Calculated properties

Formula, Case, Method, Remark, Adsorption energy (negative if bound) [eV]
"InEt3 adsorbed on hydroxylated α-Al2O3(0001), with 15.3 bridging OH per nm²", "intact molecule, surface coverage 0.73 nm^-2", RPBE-D3//r²SCAN+rVV10, not checked against measurements, -1.27
SiH2(NEt2)2 adsorbed on α-cristobalite SiO2(101) with 4.9 single silanols per nm², "intact molecule, surface coverage 0.61 nm^-2", r²SCAN+rVV10, this method missed its lab check, -1.04